optB88-vdW gives a neutral C vacancy in Zr2AuC (P63/mmc) (32-atom cell, from the pure elements) (remark: doubtful: it includes the strain energy of another functional's geometry) a formation energy of 2.63 eV.
vdW-DF3-opt2 predicts that an In atom occupying an Ag lattice site in AgGa2Se4 (P-42m, #111) (substituted fraction x = 1/4) has an electronic density of states near the Fermi level (within about 0.4 eV) of 0.367 states/eV per atom.
MS-PBEl predicts that a neutral Sb monovacancy (site 4 of 5) in In3GaAlSb5 (Imm2, #44) (30-atom simulation cell, with respect to the elemental phases) (remark: doubtful: it includes the strain energy of another functional's geometry) has a formation energy of 2.37 eV.
PBEsol gives a Si atom occupying a Mo lattice site in barium molybdate (C2/c, #15) (substituted fraction x = 1/4) a ΔE_sub of 2.84 eV.
rVV10 gives neutral interstitial Pt in 1T-platinum diselenide (P-3m1, #164) (Se-rich limit, 27-atom supercell) a formation energy of 2.95 eV.
r²SCAN gives Mn7InN2 (P4/mmm) an electronic density of states near the Fermi level (within about 0.4 eV) of 0.538 states/eV per atom, an electron spin polarization in an energy window around E_F of -45.81 % and a maximum local spin moment of 3.801 Bohr magnetons.
r²SCAN gives Ti4GeSi (101) (P4/mcc, #124) (thickness t = 3.9 Å) an electronic density of states near the Fermi level (within about 0.2 eV) of 1.243 states/eV per atom.
r²SCAN gives a neutral Pb monovacancy in Sr3PbTe4 (Pmmm, #47) (32-atom simulation cell, with respect to the elemental phases) a formation energy of 3.10 eV.
WC predicts that the (001) surface of Nb2Mo (I4/mmm) (14.6 Å film) (remark: doubtful: it includes the strain energy of another functional's geometry) has a surface energy σ of 2.81 J/m².
HSE06 predicts that ScHfCuGa (110) (F-43m, #216) (thickness t = 9.2 Å) has an electronic density of states near the Fermi level (within about 0.2 eV) of 0.355 states/eV per atom, an electron spin polarization in an energy window around E_F of 8.62 % and a maximum local spin moment of 0.379 Bohr magnetons.
HISS predicts that Ti3IrO (I4/mcm) has an electronic density of states near the Fermi level (within about 0.4 eV) of 0.430 states/eV per atom.
PBEsol predicts that a thin film exposing the (110) face of AgIn5 (approximately 9 Å thick, with Zn on the outermost In sites) has an avg. NN distance r_NN of 2.649 Å, a vertical distance between the top and bottom atoms of 7.050 Å and a d_NN between a substituted site and the rest of the film of 2.642 Å.